Calculated properties

hybrid DFT (HSE06) gives Zn2In3VO9 (Cmcm) an E_f of -1.79 eV atom⁻¹.
DFT (r2SCAN) predicts that CoNi3Be4 (100) (Im-3m) (spin polarization neglected) has a surface energy γ of 3.00 J m-2.
DFT (r2SCAN) predicts that LiBi2VO6 (R3) has a B0 of 59 GPa.
DFT (r2SCAN) gives Be2TiO4 (Cmce) a volume of 8.3 Å^3/atom.
r2SCAN+D4 predicts that Y2ZrN2F2 (R-3m) has an E_f of -2.80 eV atom⁻¹.
DFT (r2SCAN) predicts that Mg7TiNbO6N3 (P3m1) has an energy width ΔE of the transparent range above the lowest plasmon resonance of 0.00 eV, a width of the spectral range with hyperbolic behavior of 0.87 eV, a C* of 26, a CIELAB lightness of 51, a CIELAB red–green component of -9 and a b* color value (+ yellow, − blue) of 24.
hybrid DFT (HSE06) predicts that CuAsTe2 (Pnma) has a computed VBM–CBM gap of 0.70 eV.
DFT (r2SCAN) predicts that Na12HfO6 (R-3) has a reflectance difference between polarizations at 633 nm of 3 points, an average interband ε2 from 800 to 2500 nm of 6.9, a mean absorption cross section per unit volume of a small sphere in water at wavelengths from 700 to 1350 nm of 21.6 μm² per μm³ and a mean absorption cross section per unit volume of a small sphere in water at wavelengths from 400 to 700 nm of 25.1 μm² per μm³.
DFT (r2SCAN) predicts that LaAgTi2O6 (02-21) (R32) has a surface energy γ of 0.96 J m-2.
DFT (r2SCAN) predicts that Ca2ScPt7P3 (I-4m2) has a G of 60 GPa and an elastic modulus (E) of 160 GPa.
DFT (r2SCAN) gives BaSrGa3 (Cmcm) a total magnetic moment per atom of 0.00 μ_B/atom.
G0W0 from r2SCAN+U with spin-orbit coupling predicts that T′-La2CuO4 (I4/mmm) (start: r²SCAN+U) has a G0W0 band gap with spin-orbit coupling (r2SCAN+U starting point) of 2.50 eV and a conduction-band-edge exchange splitting ΔEex (G₀W₀/r²SCAN+U, with SOC) of 0.00 eV.
hybrid DFT (HSE06) predicts that SnGeTe2 (R3m) has a HSE06 conduction-band complexity factor of 3.3, a me* (HSE06, lightest direction) of 0.12 mₑ, a me* (HSE06, heaviest direction) of 0.24 mₑ, a HSE06 minimum direct CB1–CB2 splitting near the CBM of 0.18 eV, an assured n-type complexity factor calculated with the HSE06 hybrid functional of 3.3 and an assured conduction-band density of states effective mass at the HSE06 level of 0.40 mₑ.
HSE06 with independent particles, at long wavelengths predicts that Na2AuP (Cmcm) (wavelength: 589) has an independent-particle refractive index n(λ → ∞) from the HSE06 band structure of 3.08 and a Δn(ω→0) (IPA on HSE06 bands) of 1.099.
r2SCAN+rVV10 gives In7Ir9S24 (C2/m) an E_f of -0.60 eV atom⁻¹.
r2SCAN+rVV10 predicts that Zn3In2F8 (C2/m) has an E_f of -2.33 eV atom⁻¹.